Calculated properties

When the (1 0 0) surface plane of MnP-type NiSi (Pnma, no. 62) (7.7 Å thin film) is calculated with PBE, the density of electronic states g(E) within roughly 0.2 eV on either side of the Fermi level is 0.581 states/eV per atom. We ran r²SCAN+rVV10 on a sheet of HfPtSSe3 (Pm) (1 layer) (remark: doubtful) and found that its EA is 4.9 eV.